Simulation summary

Calculations on AlTiNi2 in Fm-3m with r2SCAN (remark: without LO-TO splitting) yield a highest optical phonon frequency at Γ of 331 cm⁻¹. Calculations on Cu2HgSiSe4 in I-42m with r2SCAN yield an averaged Cu self-IFC of 60 N/m, an averaged Hg self-IFC of 62 N/m, an averaged Si self-IFC of 213 N/m and an averaged Se self-IFC of 138 N/m. With r2SCAN+rVV10, we obtain for SrSb2O4 in C2/m a computed SOC-corrected minimum direct gap of 3.51 eV. Calculations on Ga4GeSb2Te in I-42m with r2SCAN+rVV10 (remark: without LO-TO splitting) yield a highest optical phonon frequency at Γ of 275 cm⁻¹. With r2SCAN with spin–orbit coupling, we obtain for holes in La2BiInO7 in Imma a 300 K Seebeck coefficient when doped to 1e+18 carriers per cubic centimeter of 550 uV/K, a 300 K Seebeck coefficient when doped to 1e+19 carriers per cubic centimeter of 353 uV/K, a 300 K Seebeck coefficient when doped to 1e+20 carriers per cubic centimeter of 172 uV/K and a 300 K Seebeck coefficient when doped to 1e+21 carriers per cubic centimeter of 55 uV/K. With r2SCAN, we obtain for O 1s in TiBaOF4 in Pbcm (reference: IrO2, in space group 136) a core-level binding energy referenced to the VBM of 527.55 eV, a core-level ΔEb of -2.45 eV, an initial-state BE shift of -4.07 eV and a final-state relaxation component of ΔBE of 1.63 eV. Calculations on Sr2SiSe2S2 in P21/m with r2SCAN+rVV10 yield a phonon cutoff frequency of 545 cm⁻¹, a maximum longitudinal phonon frequency at the Gamma point of 543 cm⁻¹, a first moment of the normalized phonon density of states of 190 cm⁻¹, an equivalent Debye temperature for the first phonon frequency moment of 365 K, a largest phonon DOS gap of 98 cm⁻¹ and a vibrational energy at 0 K of 35.4 meV per atom. With r2SCAN, we obtain for half-Heusler IrNbGe (remark: signs depend on the cell's orientation) a r41 Pockels coefficient of -1.71 pm/V. Calculations on Zr6O11 in Pmm2 with r2SCAN (remark: without LO-TO splitting) yield a highest optical phonon frequency at Γ of 660 cm⁻¹. With PBEsol, we obtain for Fe2Sc in Fd-3m a current-weighted electron mean free path at 300 K of 7.2 nm and a transport spin polarization P (majority minus minority) of -37 %. With r2SCAN, we obtain for YAgHfS4 in Imma (at 600 K) an upper cut-off frequency enclosing 50% of the integrated spectral thermal conductivity κ(ω) of 29 cm⁻¹ and an upper cut-off frequency enclosing 90% of the integrated spectral thermal conductivity κ(ω) of 118 cm⁻¹. Calculations on Ge2SeS in P21/m (at T = 300 K) with r2SCAN+rVV10 yield an upper cut-off frequency enclosing 50% of the integrated spectral thermal conductivity κ(ω) of 52 cm⁻¹ and an upper cut-off frequency enclosing 90% of the integrated spectral thermal conductivity κ(ω) of 110 cm⁻¹.